{"compound": "alpha-quartz O2Si", "system": "(S(O)–Sn(Si)) defect complex, total spin moment of 1 μB in the +1 charge state and 0 μB in the 0 charge state", "method": "DD-r²SCAN + one-dimensional multiphonon theory with HSE06 coupling", "remark": "depends on where the coupling is taken; such values missed their lab check badly, and real capture can be far faster", "σp (direct multiphonon, 300 K, q = 0) [cm²]": 3.9e-21}
{"compound": "β-Ga2O3", "space_group": "C2/m", "system": "P on O's site, on the O site with 3 Ga neighbours at a mean 1.91 Å, net spin 0 μB at charge +3 and 1 μB at charge +2, in a metastable form at charge +3", "method": "HISS + one-dimensional multiphonon theory with HSE06 coupling", "remark": "it has rearranged away from the named sites; one charge is never the lowest (negative U); one vibration describes it poorly; from an extrapolated curve; near or past the s-wave limit, so it only shows fast capture; such values missed their lab check badly, and real capture can be far faster", "direct nonradiative multiphonon electron capture cross section at room temperature, initial charge state +3 [cm²]": 1.6e-13}